Simulation summary

Calculations on the aqueous Si(GeH₃)(OH)₂-GeH₃ + OH⁻ reaction (Si–Ge cleavage, SiGe cluster model) (3 further explicit waters, etchant at 1 mol/L, associative path) with ωB97M-V/C-PCM//B3LYP-D4 (remark: this method missed its lab check; the change with temperature is unreliable; ωB97M-V's barriers for Ge and SiGe are far above those from measured etch rates) yield a log10 of the pseudo-first-order Eyring rate constant per bond in s⁻¹ at 80 °C and 1 mol/L etchant of 6.2.
With RPBE, we obtain for In_2 cluster on the clean Ti-terminated TiN(111) surface (lowest form found, unreacted with the surface) (remark: the same calculation in r2SCAN+rVV10 missed its lab check; the slab's magnetism may be an artefact) an average binding energy per atom of the supported cluster, free-atom reference (positive = bound) of 2.64 eV.
With PBE0-D3(BJ)//ωB97X-D3(BJ), we obtain for the gas-phase dissociative electron attachment e⁻ + Rh(NMe2)3 → Rh(NMe2)2⁻ + NMe2 (remark: not checked against measurements; a ground state's spin is unsure) an Eth (thermochemical, 0 K) of 1.44 eV.
With r2SCAN+rVV10//rev-vdW-DF2, we obtain for the elementary step CCHCHC(CH)CHC* + O* → CCHCHC(C)CHC* + OH* on Ru(0001) (remark: not checked against measurements) a surface reaction energy ΔE, each adsorbate in its own cell of 0.54 eV.
Calculations on a phosphorus substitutional on oxygen in monoclinic hafnia (on the O site with 3 Hf neighbours at a mean 2.08 Å, net spin 1 μB at charge +6 and 0 μB at charge +5, in a metastable form at charge +5) with DFT (r2SCAN) (remark: it has rearranged away from the named sites; one charge is never the lowest (negative U); an unsure charge correction; one vibration describes it poorly; from an extrapolated curve; such values missed their lab check) yield a mean number of phonons emitted (Huang–Rhys factor) on relaxing in charge state +6 from the charge +5 geometry of 45.
Calculations on a freestanding [111]-oriented nanowire, 0.96 nm in diameter, of RhAl (rhodium aluminide) (space group Pm3̄m) (28 atoms per repeat, as Al14Rh14) with DFT (r2SCAN) yield an average bond length change upon relaxation from the ideal cut of -1.3 % and a greatest width of the nanowire between atomic centres of 8.5 angstrom.
Calculations on the PtSi(011) surface reaction SiH₂OC(CH₃)(CHC(CH₃)(O)) → SiHOC(CH₃)(CHC(CH₃)(O)) + H (all species adsorbed, Si termination, axes b < a < c) with rev-vdW-DF2 (remark: not checked against measurements) yield a surface reaction energy ΔE, each adsorbate in its own cell of -0.55 eV.
Calculations on AlCl₂(NiPr₂) → AlCl₂ + NiPr₂ (gas phase) with B2GP-PLYP-D3(BJ)//ωB97X-D3(BJ) (remark: not checked against measurements) yield a BDE at 0 K of 3.97 eV.
With ωB97M-V//ωB97X-D3(BJ), we obtain for the gas-phase dissociation SiH(NEt2)⁺ → Si(NEt2) + H⁺ (remark: not checked against measurements) a ΔE_diss(0 K) of 8.86 eV.
With DFT (LDA), we obtain for polar orthorhombic (Pca21) Hf0.5Zr0.5O2 with Al on 12.5% of the cation sites, Ti on 6.25% of the cation sites and compensating vacancies on 3.12% of the O sites (stress-free, one quasi-random Hf13Zr13Al4Ti2O62 cell, single domain, axis 1 the long one and 3 along the polarization as counted from fluorite) (remark: not checked against measurements; a more distorted form of the stress-free polar phase is lower) a piezoelectric tensor element e33 of -2.00 C m⁻², a piezoelectric tensor element e31 of -1.41 C m⁻², a piezoelectric tensor element e32 of -0.95 C m⁻², a piezoelectric tensor element e15 of -0.27 C m⁻² and a piezoelectric tensor element e24 of 0.51 C m⁻².
With DFT (r2SCAN), we obtain for an O atom (bonded to 3 Ga; 3.76 Å from the defect) at an O vacancy holding one H (charge +1; as H on metal; the missing O was bonded to 4 Ga; nearest metals Ga at 1.8 Å, Ga at 2.1 Å, Ga at 2.2 Å, Ga at 2.3 Å and Ga at 3.4 Å) in Ga₂O₃ with an amorphous structure (remark: such values missed their lab check; a learned potential made the glass) a ¹⁷O quadrupole coupling constant (C_Q) of 5.66 MHz and an electric field gradient asymmetry parameter of 0.35.
Calculations on initially clean NiSi(010) (Pnma setting, b the shortest axis) after adsorption of 10.6 I/nm² (1.13 nm² cell) with r2SCAN+rVV10 (remark: a rebuilt layer, which a real surface needn't reach; the starting surface has a lower form) yield a number of cleaved back bonds in the supercell of 18.
Calculations on an isolated pair of neutral V and In atoms (lowest electronic state found) with scalar-relativistic r2SCAN yield an energy of the second-lowest electron configuration found relative to the lowest at r = 1.6 Å of 0.02 eV, an energy of the second-lowest electron configuration found relative to the lowest at r = 1.8 Å of 0.42 eV, an energy of the second-lowest electron configuration found relative to the lowest at r = 2 Å of 0.46 eV, an energy of the second-lowest electron configuration found relative to the lowest at r = 2.2 Å of 0.52 eV and an energy of the second-lowest electron configuration found relative to the lowest at r = 2.4 Å of 0.51 eV.
Calculations on interstitial H near the interface of Si3N4 on the polar faces of Al0.25Ga0.75N (1.4 Å into the amorphous Si3N4 from interface 1, the metal face, (0001), of Al0.25Ga0.75N against Si3N4, bonded to 1 N at charge +1, bonded to 1 Si at charge -1) with TASK (remark: one site in one model; shallow levels aren't counted; the defect moves or rebonds away from this site) yield a thermodynamically stable charge state for EF at the Al₀.₂₅Ga₀.₇₅N valence band maximum of 1 e and a lowest-energy charge state with the Fermi level at the Al₀.₂₅Ga₀.₇₅N CBM of -1 e.
Calculations on the gas-phase dissociation dmamp → (CH3)2NCH2C(CH3)2 + O (parent molecule: 1-dimethylamino-2-methyl-2-propoxyl radical) with ωB97M-V//ωB97X-D3(BJ) (remark: not checked against measurements) yield a BDE at 0 K of 3.96 eV.
With rev-vdW-DF2//r2SCAN+rVV10, we obtain for the reaction N-H* + HfCp(NMe2)3 → N-Hf(C5H5)(NMe2)2* + HNMe2 (HfCp(NMe2)3 = (cyclopentadienyl)tris(dimethylamido)hafnium) at a full inhibitor layer of CF3COOH (bound by CF3COOH + NH2* → C2O2F3* + NH3; 3.4 per nm²), less one molecule per cell, on a-Si₃N₄ surface bearing 4.3 NH₂ groups and 4.3 NH groups per nm² (1.16 nm² cell) (remark: not checked against measurements; its edge-sharing tetrahedra may be unusually reactive; one patch of a glass that a learned potential made; the slab has a lower form) a reaction energy with the products still adsorbed, referenced to the separated reactants of 0.77 eV and a net reaction energy with reactants and products at infinite separation of 0.12 eV.